DFT results

At the r²SCAN+U level, MnVP2O8F2 (space group P-1, No. 2) shows a mean phonon frequency (Mn) of 275 cm-1, a mean phonon frequency (V) of 359 cm-1, a mean phonon frequency (P) of 620 cm-1, a mean phonon frequency (O) of 515 cm-1 and a mean phonon frequency (F) of 315 cm-1.
According to r2SCAN meta-GGA, SnZr2Ca3N6 (space group C2/m, No. 12) (calculated at 600 K) has a median free path (heat carriers) of 19 nm, a median speed (heat carriers) of 4.1 km/s and a median lifetime (heat carriers) of 4.1 ps.
At the r2SCAN meta-GGA level, D024 ZrPd3 (space group P63/mmc) shows a mean on site force constant (Zr) of 131 N/m and a mean on site force constant (Pd) of 138 N/m.
According to r2SCAN meta-GGA, Ba2HfTiN4 (space group P4mm) has a mean on site force constant (Ba) of 84 N/m, a mean on site force constant (Hf) of 416 N/m, a mean on site force constant (Ti) of 361 N/m and a mean on site force constant (N) of 187 N/m.
According to r²SCAN + SOC, negative charge carriers (e⁻) in ThNF (space group R-3m, No. 166) has a Seebeck coefficient at 300 K (doping 1e+18 per cm³) of -649 μV/K, a Seebeck coefficient at 300 K (doping 1e+19 per cm³) of -450 μV/K, a Seebeck coefficient at 300 K (doping 1e+20 per cm³) of -252 μV/K and a Seebeck coefficient at 300 K (doping 1e+21 per cm³) of -71 μV/K.
According to r²SCAN + SOC, Bi2Ca2Ba (space group P-3m1, No. 164) (remark: The undoped crystal's own electrons and holes change the coefficient by 10 μV/K or more up to 10¹⁸ per cm³ at 900 K, and the second set's often at heavier doping and lower temperature too. Those values hang on the gap, and on giving electrons and holes the same relaxation time. r2SCAN usually makes a gap too narrow. HSE06 gives these bands a gap of 1.18 eV) has a undoped conductivity over relaxation time (600 K) of 0.00026 ×10¹⁸ per Ω m s and a undoped conductivity over relaxation time (900 K) of 0.017 ×10¹⁸ per Ω m s.
At the r²SCAN+rVV10 and r²SCAN level, (UO2)2(C2O4)(OH)2·2H2O (space group P-1) shows a strongest infrared line of 3107 cm-1, a strongest infrared line's intensity of 5948 km/mol, a total infrared intensity of 23932 km/mol and a highest polar longitudinal frequency of 3561 cm-1.
According to r2SCAN meta-GGA, Fe4MnSiB2 (space group I4/mcm, No. 140) (calculated at 600 K) (remark: metallic, and in good metals electrons carry most of the heat; the lattice part leaves out scattering by electrons, so may be too high) has a lattice thermal conductivity of 7.4 W/(m K), an isotopically pure lattice thermal conductivity of 7.5 W/(m K), a lattice thermal conductivity in 100 nm grains of 5.7 W/(m K), a lattice thermal diffusivity of 1.9 mm²/s, an isochoric heat capacity of 3.96 MJ/(m³ K) and a heat capacity weighted anharmonic linewidth percent of frequency of 1.5.